According to r²SCAN, Sb at the Σ7 (321)[-111] symmetric tilt grain boundary in bcc Mo (most stable site, one solute atom per 0.93 nm²) has a smallest Sb-Mo spacing around the Sb solute of 2.76 Å, a Sb solute charge from Bader analysis of -0.44 e and a Voronoi atomic volume of segregated Sb of 19.3 Å³.